DFT results

Calculations on missing O atom with H added, near the boundary of amorphous Al2O3 on amorphous InGa3Zn2O8 (z = 1.2 Å into amorphous Al2O3, with z = 0 at interface 1) with HSE06 (remark: one site in one model; a nearby site is lower; a lower state of another sort isn't counted; includes a wider rearrangement of the stack; a lower structure may be missing; the passivant doesn't stay bonded at the defect; its depth differs with its charge; not checked against measurements) yield a binding energy (positive if bound) relative to interstitial H 4.1 Å into the amorphous Al2O3, Fermi level at the VBM of amorphous InGa3Zn2O8 of 0.27 eV and an Eb(H) referenced to H interstitial 4.1 Å inside a-Al2O3, bound > 0, EF = midgap of a-InGa3Zn2O8 of 0.27 eV.